Calculated properties

Crystal  Space group  Case  Theory  d_min(C–Al), q = -1 [Å]  Distance of the C atom from the lattice site, charge -1 [Å]
Al8 As7 Sb1  F-43m  C replacing As (C_As), ordered alloy, 24g Wyckoff site, 4-fold Al coordination, average bond length 2.47 Å  DD-RSH-CAM  2.02  0.00